Simulation summary

We ran r2SCAN on Cd3HgZn2Te6 [P3m1] and found that its density is 6.014 g/cm³, its mean distance to the nearest neighbour is 2.743 Å, its lattice constant a is 4.526 Å, its lattice constant c is 22.32 Å and its mean distance from the Te site to its 4 nearest neighbours is 2.780 Å. We ran r2SCAN on CdSnPSb [I212121] and found that its density is 5.323 g/cm³, its mean distance to the nearest neighbour is 2.639 Å, its lattice constant a is 6.164 Å, its lattice constant b is 6.291 Å, its lattice constant c is 12.35 Å and its mean distance from the P site to its 4 nearest neighbours is 2.595 Å. We ran PBEsol on BaZn2P2 [P-3m1] and found that its density is 5.130 g/cm³, its mean distance to the nearest neighbour is 2.597 Å, its lattice constant a is 4.100 Å, its lattice constant c is 7.340 Å and its mean distance from the Ba site to its 6 nearest neighbours is 3.162 Å. When LaAuGa6 [P4/mmm] is calculated with r2SCAN, the density is 7.956 g/cm³, the mean distance to the nearest neighbour is 2.655 Å, the lattice constant a is 4.516 Å, the lattice constant c is 7.720 Å and the mean distance from the Au site to its 8 nearest neighbours is 2.639 Å. We ran PBEsol on MnGaSn [I4mm] (remark: not the ground state) and found that its density is 8.450 g/cm³, its mean distance to the nearest neighbour is 2.609 Å, its lattice constant a is 3.285 Å, its lattice constant c is 8.865 Å and its mean distance from the Ga site to its 14 nearest neighbours is 2.933 Å. We ran r2SCAN on Cd2Zn2TeS3 [Cm] and found that its density is 4.918 g/cm³, its mean distance to the nearest neighbour is 2.431 Å, its lattice constant a is 13.74 Å, its lattice constant b is 4.072 Å, its lattice constant c is 7.113 Å and its β of the conventional cell is 100.6 °. We ran r2SCAN on MgTl2SeSTe2 [P1] and found that its density is 5.804 g/cm³, its mean distance to the nearest neighbour is 2.628 Å, its lattice constant a is 6.080 Å, its lattice constant b is 6.230 Å, its lattice constant c is 7.391 Å and its mean distance from the Tl site to its 4 nearest neighbours is 2.753 Å. When ZnCuSi [F-43m] is calculated with r2SCAN, the density is 5.811 g/cm³, the mean distance to the nearest neighbour is 2.442 Å, the lattice constant a is 5.641 Å and the mean distance from the Zn site to its 4 nearest neighbours is 2.442 Å. We ran r2SCAN on ordered In0.4Al0.6Sb [R-3m] and found that its density is 6.004 g/cm³, its mean distance to the nearest neighbour is 2.890 Å, its lattice constant a is 4.147 Å, its lattice constant c is 51.23 Å and its mean distance from the Sb site to its 6 nearest neighbours is 2.944 Å. When GaP3 [R-3m] is calculated with r2SCAN, the density is 3.786 g/cm³, the mean distance to the nearest neighbour is 2.259 Å, the lattice constant a is 7.134 Å, the lattice constant c is 9.711 Å and the mean distance from the Ga site to its 6 nearest neighbours is 2.672 Å. When CsLuSeTe [R3m] is calculated with r2SCAN, the density is 6.120 g/cm³, the mean distance to the nearest neighbour is 3.119 Å, the lattice constant a is 4.295 Å, the lattice constant c is 26.21 Å and the mean distance from the Lu site to its 6 nearest neighbours is 2.957 Å. Experiment gives RuSi (cubic) a density of 8.3 g/cm³ (from unit cell size, the other of two cubic modifications, X-ray powder diffraction). When RuSi [Pnma] is calculated with r2SCAN, the density is 7.986 g/cm³, the mean distance to the nearest neighbour is 2.436 Å, the lattice constant a is 5.733 Å, the lattice constant b is 2.964 Å, the lattice constant c is 6.323 Å and the mean distance from the Ru site to its 10 nearest neighbours is 2.641 Å. We ran r2SCAN on ZrNiAgAl [P-6m2] and found that its density is 7.172 g/cm³, its mean distance to the nearest neighbour is 2.607 Å, its lattice constant a is 4.282 Å, its lattice constant c is 8.305 Å and its mean distance from the Ag site to its 11 nearest neighbours is 2.780 Å. We ran HSE06 on Ge2ZrTiO8 [Cmm2] and found that its density is 5.495 g/cm³, its mean distance to the nearest neighbour is 1.910 Å, its lattice constant a is 6.381 Å, its lattice constant b is 6.491 Å, its lattice constant c is 6.017 Å and its mean distance from the Ge site to its 6 nearest neighbours is 1.907 Å. We ran r2SCAN on Ta3Mn [Cmmm] and found that its density is 15.30 g/cm³, its mean distance to the nearest neighbour is 2.595 Å, its lattice constant a is 3.241 Å, its lattice constant b is 4.655 Å, its lattice constant c is 8.604 Å and its mean distance from the Ta site to its first shell of neighbours is 2.930 Å. When LaCuSb [P-6m2] is calculated with r2SCAN, the density is 7.208 g/cm³, the mean distance to the nearest neighbour is 2.823 Å, the lattice constant a is 4.410 Å, the lattice constant c is 4.434 Å and the mean distance from the Cu site to its 3 nearest neighbours is 2.546 Å. We ran r2SCAN on PbSn3Se4 [Cmmm] and found that its density is 6.558 g/cm³, its mean distance to the nearest neighbour is 3.014 Å, its lattice constant a is 8.574 Å, its lattice constant b is 12.12 Å, its lattice constant c is 4.285 Å and its mean distance from the Pb site to its 6 nearest neighbours is 3.063 Å. When Lu4CS3 [I4/mmm] is calculated with r2SCAN, the density is 9.103 g/cm³, the mean distance to the nearest neighbour is 2.530 Å, the lattice constant a is 5.274 Å, the lattice constant c is 10.60 Å and the mean distance from the Lu site to its first shell of neighbours is 2.599 Å. We ran HSE06 on ordered Sn0.75Ge0.25O [R3] and found that its density is 5.913 g/cm³, its mean distance to the nearest neighbour is 2.031 Å, its lattice constant a is 7.258 Å, its lattice constant c is 9.099 Å, its mean distance from Sn to its 3 nearest neighbours is 2.156 Å and its mean distance from Ge to its 3 nearest neighbours is 1.923 Å. We ran r2SCAN on ordered Sn0.25Si0.75S2 [P-4] and found that its density is 2.670 g/cm³, its mean distance to the nearest neighbour is 2.155 Å, its lattice constant a is 5.610 Å, its lattice constant c is 9.078 Å, its mean distance from Si to its 4 nearest neighbours is 2.137 Å and its mean distance from Sn to its 4 nearest neighbours is 2.410 Å. We ran r2SCAN on MnCuP4 [P2/m] and found that its density is 4.878 g/cm³, its mean distance to the nearest neighbour is 2.236 Å, its lattice constant a is 5.010 Å, its lattice constant b is 2.872 Å, its lattice constant c is 5.735 Å and its β of the conventional cell is 90.76 °. When GaIn3As2PSb [Pm] is calculated with r2SCAN, the density is 5.319 g/cm³, the mean distance to the nearest neighbour is 2.574 Å, the lattice constant a is 7.431 Å, the lattice constant b is 4.287 Å, the lattice constant c is 7.456 Å and the β of the conventional cell is 109.6 °. When AgSn2Sb3 [Cc] is calculated with PBEsol, the density is 5.881 g/cm³, the mean distance to the nearest neighbour is 2.725 Å, the lattice constant a is 7.874 Å, the lattice constant b is 13.70 Å, the lattice constant c is 7.886 Å and the β of the conventional cell is 109.4 °. We ran HSE06 on MgGaAlO4 [Imma] and found that its density is 4.442 g/cm³, its mean distance to the nearest neighbour is 1.934 Å, its lattice constant a is 5.762 Å, its lattice constant b is 5.839 Å, its lattice constant c is 8.223 Å and its mean distance from the Ga site to its 6 nearest neighbours is 1.984 Å. We ran r2SCAN on Ga2AlBN4 [R3m] and found that its density is 4.945 g/cm³, its mean distance to the nearest neighbour is 1.775 Å, its lattice constant a is 3.026 Å, its lattice constant c is 29.63 Å and its mean distance from the N site to its first shell of neighbours is 1.846 Å. When WCuIrRh [I-4m2] is calculated with r2SCAN, the density is 16.32 g/cm³, the mean distance to the nearest neighbour is 2.663 Å, the lattice constant a is 3.902 Å, the lattice constant c is 7.251 Å and the mean distance from the Cu site to its 12 nearest neighbours is 2.695 Å. When CdHgZn2Te3Se [Cm] is calculated with HSE06, the density is 6.146 g/cm³, the mean distance to the nearest neighbour is 2.618 Å, the lattice constant a is 16.39 Å, the lattice constant b is 4.415 Å, the lattice constant c is 7.641 Å and the β of the conventional cell is 117.7 °. We ran r2SCAN on ordered Ba0.25Ca0.75Pb2 [R32] and found that its density is 7.149 g/cm³, its mean distance to the nearest neighbour is 3.153 Å, its lattice constant a is 11.20 Å, its lattice constant c is 12.28 Å and its mean distance from the Pb site to its 3 nearest neighbours is 3.034 Å. When Mg2Ag2PdSn [Cm] is calculated with PBEsol, the density is 7.710 g/cm³, the mean distance to the nearest neighbour is 2.805 Å, the mean distance from Pd to its 8 nearest neighbours is 2.819 Å and the mean distance from Ag to its 8 nearest neighbours is 2.847 Å. When ordered K0.5Na0.5F [R-3m] is calculated with r2SCAN, the density is 1.816 g/cm³, the mean distance to the nearest neighbour is 2.189 Å, the lattice constant a is 3.902 Å, the lattice constant c is 20.82 Å and the mean distance from the Na site to its 2 nearest neighbours is 2.028 Å. When Zr2NiPb [P21/m] is calculated with r2SCAN, the density is 8.995 g/cm³, the mean distance to the nearest neighbour is 2.680 Å, the lattice constant a is 5.784 Å, the lattice constant b is 3.789 Å, the lattice constant c is 7.935 Å and the β of the conventional cell is 107.8 °. We ran r2SCAN on ordered Mg0.25Zn0.75O [P-43m] (-3% uniaxial strain parallel to [001]) and found that its density is 5.008 g/cm³, its mean distance to the nearest neighbour is 1.965 Å, its shortest distance from O to its first shell of neighbours is 1.958 Å, its longest distance from O to its first shell of neighbours is 1.977 Å and its mean transverse strain is 1.307 %.